At the r²SCAN+D4 level, GaGeS2 (P-3m1, No. 164) shows an energy of formation of -0.52 eV/atom.
According to DFT (r2SCAN), In4N6Zn5 (R-3m, No. 166) has an energy of formation of -0.02 eV/atom.